the reaction Ir(cod)(Cp)* → Ir(cyclo[CCHCHCHCH])(cod)* + H* on Ir(211), cod: 1,5-cyclooctadiene by rev-vdW-DF2 (remark: the barrier may be far too high, as the path may not begin at the reactant's lowest pose; DFT didn't follow the whole path) → stretched C-H bond length in the TS geometry (bond breaking) 1.19 Å, ν‡ (magnitude of the imaginary frequency, fixed slab) 79 cm⁻¹, total net Bader charge of the adsorbed species in the TS geometry -0.01 e, E_ZPE(TS) − E_ZPE(IS) -0.18 eV
bond-breaking step HCOOH* → COOH* + H* on fluorine-precovered rhodium (111), 9.9 F nm⁻², 1.01 nm² cell by rev-vdW-DF2 (remark: the barrier may be too high, as the path starts above the reactants' lowest state) → stretched C-H bond length in the TS geometry (bond breaking) 1.32 Å, ν‡ (magnitude of the imaginary frequency, fixed slab) 107 cm⁻¹, total net Bader charge of the adsorbed species in the TS geometry 0.17 e, E_ZPE(TS) − E_ZPE(IS) -0.12 eV